First-principles data

Calculations on In on Si's site next to Zn on Si's site in diamond cubic Si in Fd-3m (charge 0, spin 1/2, about Cs symmetry, nucleus: Si with 4 Si at 2.36 to 2.37 Å, 3.82 Å from the atom with the most spin, mean of 2 alike) with PBEsol on HSE06 geometries (remark: the cell is far too small for this state) yield a Voronoi spin population of the atom of 0.014 electrons.

Calculations on the aluminum–hydrogen complex (Al_Si–H_i) in 4H-SiC (4H polytype, charge -1, spin 1/2, on the quasi-cubic site of Si, about Cs symmetry, nucleus: C with 3 Si at 1.85 to 1.87 Å, 1 Al at 1.99 Å and 1 H at 2.06 Å, 2.06 Å from the atom with the most spin, mean of 2 alike) with r²SCAN on HSE06 geometries (remark: this charge is never the stable one) yield a Voronoi spin population of the atom of 0.054 electrons.